DFT results

scalar-relativistic r2SCAN gives a single gas-phase pair of neutral Y and Rh atoms (best candidate found for the electronic ground state) a highest occupied orbital energy (0.3 Å apart) of -3.17 eV, a highest occupied orbital energy (0.35 Å apart) of -2.81 eV, a highest occupied orbital energy (0.4 Å apart) of -1.75 eV, a highest occupied orbital energy (0.45 Å apart) of -3.11 eV, a highest occupied orbital energy (0.5 Å apart) of -3.06 eV and a highest occupied orbital energy (0.6 Å apart) of -2.61 eV.
rev-vdW-DF2 with spin-orbit coupling gives a bilayer of WSSe (Se-W-S from the bottom) on MoSSe (S-Mo-Se from the bottom) in AbA BaB stacking (site order bottom to top, uppercase = anion, coherently strained layers) (remark: not checked against measurements) a valence band maximum relative to the vacuum above (at K) of -5.798 eV, a share of the valence band maximum on layer 1 from the bottom of 3 %, a share of the valence band maximum on layer 2 from the bottom of 97 %, a conduction band minimum relative to the vacuum above (at 0.55 of the way from Γ to K) of -4.687 eV, a share of the conduction band minimum on layer 1 from the bottom of 62 % and a share of the conduction band minimum on layer 2 from the bottom of 38 %.